First-principles data

Ga-jadeite (GaNaSi₂O₆), temperature: 300
functional: Boltzmann equation in the hybrid HSE06
average lattice thermal conductivity at 300 K from the Boltzmann transport equation (HSE06): 6.12 W/m·K
HSE06 lattice thermal conductivity along the least conductive direction at 300 K: 4.93 W/m·K
ratio of largest to smallest principal lattice thermal conductivity at 300 K from the phonon Boltzmann equation at the HSE06 level: 1.68
mode-averaged relative phonon linewidth ⟨Γ/ω⟩ (HSE06 + BTE, 300 K): 1.84 %
off-diagonal share of the lattice thermal conductivity at 300 K in an HSE06 BTE calculation: 8.64 %

Ti2VO4 (space group Fdd2), temperature: 300
functional: Boltzmann equation in the hybrid HSE06
remark: without scattering by spins
average lattice thermal conductivity at 300 K from the Boltzmann transport equation (HSE06): 9.91 W/m·K
smallest eigenvalue of κ_lat (HSE06, phonon BTE, T = 300 K): 7.83 W/m·K
ratio of largest to smallest principal lattice thermal conductivity at 300 K from the phonon Boltzmann equation at the HSE06 level: 1.61

ScTeS (space group Cmcm), temperature: 300
functional: Boltzmann equation in the hybrid HSE06
remark: without scattering by electrons; metallic, and in good metals electrons carry most of the heat; the lattice part leaves out scattering by electrons, so may be too high
average lattice thermal conductivity at 300 K from the Boltzmann transport equation (HSE06): 5.75 W/m·K
smallest eigenvalue of κ_lat (HSE06, phonon BTE, T = 300 K): 2.32 W/m·K
ratio of largest to smallest principal lattice thermal conductivity at 300 K from the phonon Boltzmann equation at the HSE06 level: 3.41

AgAlTe2 (space group I-42d), temperature: 300
functional: Boltzmann equation in the hybrid HSE06
average lattice thermal conductivity at 300 K from the Boltzmann transport equation (HSE06): 1.97 W/m·K
smallest eigenvalue of κ_lat (HSE06, phonon BTE, T = 300 K): 1.89 W/m·K
ratio of largest to smallest principal lattice thermal conductivity at 300 K from the phonon Boltzmann equation at the HSE06 level: 1.06
mode-averaged relative phonon linewidth ⟨Γ/ω⟩ (HSE06 + BTE, 300 K): 2.23 %

ordered Hg₀.₈Cd₀.₂Se (space group I4̄m2), temperature: 300
functional: Boltzmann equation in the hybrid HSE06
remark: without scattering by electrons
average lattice thermal conductivity at 300 K from the Boltzmann transport equation (HSE06): 1.23 W/m·K
smallest eigenvalue of κ_lat (HSE06, phonon BTE, T = 300 K): 1.10 W/m·K
ratio of largest to smallest principal lattice thermal conductivity at 300 K from the phonon Boltzmann equation at the HSE06 level: 1.18

clinopyroxene MgGeO₃ (space group C2/c), temperature: 300
functional: Boltzmann equation in the hybrid HSE06
average lattice thermal conductivity at 300 K from the Boltzmann transport equation (HSE06): 10.87 W/m·K
smallest eigenvalue of κ_lat (HSE06, phonon BTE, T = 300 K): 8.26 W/m·K
ratio of largest to smallest principal lattice thermal conductivity at 300 K from the phonon Boltzmann equation at the HSE06 level: 1.92
mode-averaged relative phonon linewidth ⟨Γ/ω⟩ (HSE06 + BTE, 300 K): 1.23 %
off-diagonal share of the lattice thermal conductivity at 300 K in an HSE06 BTE calculation: 4.74 %

monoclinic MnBiO₃ (space group C2/c), temperature: 300
functional: Boltzmann equation in the hybrid HSE06
remark: without scattering by spins
average lattice thermal conductivity at 300 K from the Boltzmann transport equation (HSE06): 2.36 W/m·K
smallest eigenvalue of κ_lat (HSE06, phonon BTE, T = 300 K): 2.00 W/m·K
ratio of largest to smallest principal lattice thermal conductivity at 300 K from the phonon Boltzmann equation at the HSE06 level: 1.49

MnK₂Se₂ (space group Ibam), temperature: 300
functional: Boltzmann equation in the hybrid HSE06
remark: without scattering by spins
average lattice thermal conductivity at 300 K from the Boltzmann transport equation (HSE06): 0.987 W/m·K
smallest eigenvalue of κ_lat (HSE06, phonon BTE, T = 300 K): 0.68 W/m·K
ratio of largest to smallest principal lattice thermal conductivity at 300 K from the phonon Boltzmann equation at the HSE06 level: 1.99